Crystal; Space group; Theory; Result
Ir4Sc3Zr; R-3m; r2SCAN meta-GGA; "average Bader volume per Sc atom 9.6 Å3; average Bader volume per Zr atom 12.1 Å3; average Bader volume per Ir atom 23.8 Å3"
Rh2Sn3Sr2; C2/m; r2SCAN meta-GGA; "average Bader volume per Sr atom 20.2 Å3; average Bader volume per Rh atom 25.0 Å3; average Bader volume per Sn atom 27.1 Å3"
ScMgPd; Cmcm; r2SCAN meta-GGA; "average Bader volume per Sc atom 12.5 Å3; average Bader volume per Mg atom 7.5 Å3; average Bader volume per Pd atom 36.9 Å3"
C2H8BrN; C2/c; r²SCAN+rVV10; "average Bader volume per C atom 9.5 Å3; average Bader volume per H atom 5.6 Å3; average Bader volume per N atom 11.4 Å3; average Bader volume per Br atom 44.8 Å3"
Cl6Fr2LaNa; Fm-3m; r²SCAN+rVV10; "average Bader volume per Fr atom 44.3 Å3; average Bader volume per Na atom 8.6 Å3; average Bader volume per La atom 20.1 Å3; average Bader volume per Cl atom 35.0 Å3"
Cl9Cs3Nb2; P63/mmc; r²SCAN+rVV10; "average Bader volume per Cs atom 35.6 Å3; average Bader volume per Nb atom 13.0 Å3; average Bader volume per Cl atom 30.0 Å3"
CGa4N3Zr8; P-3m1; r2SCAN meta-GGA; "average Bader volume per Zr atom 14.1 Å3; average Bader volume per Ga atom 24.0 Å3; average Bader volume per C atom 14.2 Å3; average Bader volume per N atom 12.6 Å3"
Bi2CLa2Y2; I4/mmm; r²SCAN+rVV10; "average Bader volume per La atom 27.0 Å3; average Bader volume per Y atom 16.2 Å3; average Bader volume per C atom 18.5 Å3; average Bader volume per Bi atom 46.9 Å3"